r2SCAN predicts that 121Sb Mössbauer spectroscopy of PtCoSbO₆ [P4₂nm, #102] has an isomer shift against InSb (Sb) of 7.14 mm/s, a quadrupole coupling (Sb) of -2.51 mm/s, a field gradient Vzz (Sb) of 5.73 ×10²¹ V/m² and a field gradient's asymmetry (Sb) of 0.67.
r2SCAN gives Sn₃Hf₅Se [P6₃/mcm, #193] an electrons per atom (filled shells, Hf 5d) of 3.2, a band centre from the Fermi level (filled shells, Hf 5d) of -2.52 eV, an electrons per atom (filled shells, Sn 5s) of 1.3, a band centre from the Fermi level (filled shells, Sn 5s) of -8.41 eV, an electrons per atom (filled shells, Sn 5p) of 3.0 and a band centre from the Fermi level (filled shells, Sn 5p) of -3.26 eV.
r2SCAN predicts that Ba5Rh3N3 [P-62m] has a volume of 24.1 Å³/atom.
r²SCAN+rVV10 predicts that Rb₈Sb₂Se [Immm, #71] has an energy above hull of 12 meV/atom, a cohesive energy of 2.07 eV/atom, a density of 3.56 g/cm³ and a formation energy with spin-orbit coupling of -0.709 eV/atom.